Computed values

Task: estimate the DFT (r2SCAN) result for titanium impurity atoms dissolved in HfB2 [P6/mmm] (Δμ_i ≤ 0 and vacancy E_f ≥ 0 as the only bounds on the rich limits, no limits from other compounds) (remark: this method missed its lab check; may not be converged with the cell's size; this route is in doubt).
Answer: Q (V_Hf mechanism, equilibrium, Hf-rich, from the most stable site) 10.92 eV and activation energy for Hf-vacancy-mediated diffusion at equilibrium under B-rich conditions, referenced to the most stable site 7.71 eV

Q: What does PBEsol on r2SCAN geometries give for dissolved In in HfC [Fm-3m] (rich limits set by the pure elements or spontaneous vacancies, ignoring other compounds) (remark: the same calculation in r2SCAN missed its lab check; this route is in doubt)?
A: The Q (V_Hf mechanism, equilibrium, Hf-rich, from the most stable site) is 11.67 eV and the activation energy for Hf-vacancy-mediated diffusion at equilibrium under C-rich conditions, referenced to the most stable site is 10.01 eV.